Computed values

TlBi(CO3)2 [C2/c] by r2SCAN → mean Bader basin volume (Tl) 29.1 Å³, mean Bader basin volume (Bi) 17.7 Å³, mean Bader basin volume (C) 3.2 Å³, mean Bader basin volume (O) 15.4 Å³
TlBaTeBr [R-3m] by r2SCAN+rVV10 → mean Bader charge (Tl) 0.41 e, mean Bader charge (Ba) 1.49 e, mean Bader charge (Te) -1.10 e, mean Bader charge (Br) -0.79 e
Cu6MgO8 [Fm-3m] by r2SCAN → bulk modulus 149 GPa
KNa2LiRh2O6 [C2/m] by HSE06 → theoretical band gap 1.53 eV
ScAg4In [P6/mmm] by r2SCAN → colour CIELAB (L*) 74, colour CIELAB (a*) 17, colour CIELAB (b*) -1, colour CIELAB (C*) 17
TiRh6Zn5 [Cmmm] by r2SCAN → plasma frequency 4.72 eV, rms Fermi velocity 5.67 ×10⁵ m/s, resistivity times mean free path 13.0 ×10⁻¹⁶ Ω m², lowest plasma frequency 4.22 eV, highest plasma frequency 5.47 eV, resistivity times mean free path along best axis 10.1 ×10⁻¹⁶ Ω m²
TiTa3In2C2 [P3m1] by r2SCAN → wavelength (dip in reflectance) 570 nm, reflectance (dip in reflectance) 44 %
FrNa2NbSe4 [I-42m] by r2SCAN+rVV10 → electrons per atom (filled shells, Nb 4d) 3.9, electrons per atom (filled shells, Se 4p) 4.8, band centre from the valence band top (filled shells, Se 4p) -1.28 eV
CoGaAlO4 [P41] by r2SCAN+U → quadrupole coupling size (Ga) 7.83 MHz, highest NQR line (Ga) 4.48 MHz, field gradient Vzz (Al) 0.51 ×10²¹ V/m², field gradient's asymmetry (Al) 0.44, quadrupole coupling size (Al) 1.81 MHz, highest NQR line (Al) 0.525 MHz
KAgB2Br8 [R-3] by r2SCAN+rVV10 → field gradient Vzz (B) -0.149 ×10²¹ V/m², field gradient's asymmetry (B) 0.00, quadrupole coupling size (B) 0.147 MHz, highest NQR line (B) 0.073 MHz
V4FeRu3 [Pmmm] by r2SCAN → magnetisation 0.056 T, spin polarisation at Fermi level -45 %
Bi2Ga2Cr2O9 [Pbam] by r2SCAN+U → electrons per atom (filled shells, Bi 6s) 1.7, band centre from the valence band top (filled shells, Bi 6s) -9.07 eV, electrons per atom (filled shells, Bi 6p) 1.4, band centre from the valence band top (filled shells, Bi 6p) -4.30 eV, electrons per atom (filled shells, Ga 4s) 0.5, band centre from the valence band top (filled shells, Ga 4s) -6.71 eV
YZnB5O10 [P21/c] by r2SCAN shifted to the HSE06 gap → onset of direct absorption at 1 per μm 7.75 eV, theoretical onset above band gap 0.48 eV, onset of direct absorption at 10 per μm 8.20 eV, direct absorption at 589 nm 0.00 per μm, efficiency of an ideal solar cell 0.5 μm thick by direct absorption 0.0 %
HfMnAl2 [P4/mmm] by r2SCAN → mean Bader basin volume (Hf) 16.4 Å³, mean Bader basin volume (Mn) 16.6 Å³, mean Bader basin volume (Al) 16.8 Å³
(H3O)Sc(H5O2)F5·2H2O [Pc] by r2SCAN+rVV10 → mean Bader basin volume (Sc) 8.0 Å³, mean Bader basin volume (O) 18.9 Å³, mean Bader basin volume (H) 1.5 Å³, mean Bader basin volume (F) 16.4 Å³
Ba6PN2 [C2/m] by r2SCAN+rVV10 → elastic constant (C46) 4.7 GPa
RuBi4Br2 [C2/m] by r2SCAN+rVV10 → bulk over shear modulus 2.71, longitudinal sound speed 1.87 km/s, transverse sound speed 0.93 km/s, mean sound speed 1.04 km/s, Debye temperature 98 K, minimum lattice thermal conductivity 0.21 W/(m K)
Ba2AuSn [P21/m] by r2SCAN → absorption of a small sphere in water (400 to 700 nm) 24 μm²/μm³, absorption of a small sphere in water (700 to 1350 nm) 7.0 μm²/μm³
Y3IrC4 [Immm] by r2SCAN → mean Bader basin volume (Y) 13.8 Å³, mean Bader basin volume (Ir) 18.9 Å³, mean Bader basin volume (C) 12.8 Å³
ThSi2-type barium digermanide by r2SCAN → formation energy -0.58 eV per atom
Bi2ZrO5 [Pnma] by r2SCAN → mean electron effective mass 0.45 electron masses
CsCaPuBr6 [P-31c] by r2SCAN+U → mean Bader basin volume (Cs) 41.2 Å³, mean Bader basin volume (Ca) 13.9 Å³, mean Bader basin volume (Pu) 21.7 Å³, mean Bader basin volume (Br) 43.9 Å³
Ti5Si3C [P63/mcm] by r2SCAN → interband ε2 (0.5 eV) 52, interband ε2 (0.75 eV) 27, interband ε2 (1 eV) 24, interband ε2 (1.25 eV) 23, interband ε2 (1.5 eV) 23, interband ε2 (2 eV) 21
LiYbFeF6 [P-1] by r2SCAN+U → electrons per atom (filled shells, F 2p) 5.7, band centre from the valence band top (filled shells, F 2p) -5.34 eV